formula; case; method; Ge-Cl distance (breaking bond) [Å]; Ge-Cl Mayer bond order (breaking bond); Al-H distance (breaking bond) [Å]; Al-H Mayer bond order (breaking bond); Ge-H distance (forming bond) [Å]; Ge-H Mayer bond order (forming bond)
TS of the ligand exchange GeH3Cl(g) + AlH3(g) → GeH4(g) + AlH2Cl(g); singlet path; ωB97X-D3(BJ); 2.46; 0.49; 1.66; 0.52; 1.86; 0.39